{"formula": "Hf2TiSi3C6", "sg": "P31m, No. 157", "xc": "PW91", "remark": "doubtful: it includes the strain energy of another functional's geometry", "mixing enthalpy with respect to P3m1 HfSiC2 and P3m1 TiSiC2 [meV per atom]": -4.895}